Computed values

Calculations on MoErO4 (space group I4_1/amd) with DFT-r2SCAN (remark: doubtful: it includes the strain energy of another functional's geometry) yield an E_f of -2.86 eV atom⁻¹. With DFT-HSE06, we obtain for ordered W0.625Mo0.375 (space group P4/mmm) (remark: doubtful) a near-Fermi-level density of states (DOS, window half-width ≈ 0.2 eV) of 0.383 states/eV per atom.